* SnSe2 in P6222, No. 180, (10-11) slab, 10.1-Å-thick slab: r²SCAN+D3(BJ) (remark: doubtful: the cells may differ in a second way, such as a distortion that only some of them made, so their differences needn't come from the stated change) E_vac − E_VBM 6.21 eV
* 2H delafossite CuGaO2, Ga-site Zn, with 25% zinc: PBE unit-cell edge length a 3.036 Å, unit-cell parameter c 11.56 Å, average of the 6 shortest interatomic distances from the doping site 2.068 Å, change in average atomic volume 0.913 %
* Ta3NbSi4C8 in I-4m2, No. 119, neutral vacancy on the Ta sublattice (site 2 of 2), 32 atoms per supercell: PBEsol electronic DOS in a window of about ±0.4 eV centered on the Fermi energy 0.348 states/eV per atom
* Cu4Zn in P-6m2, No. 187, Cu-site Fe (site 4 of 5), with 12.5% iron: PBEsol (remark: doubtful) electronic DOS in a window of about ±0.4 eV centered on the Fermi energy 0.425 states/eV per atom, cell spin magnetic moment 2.599 μB, highest spin moment of any atom 2.539 μB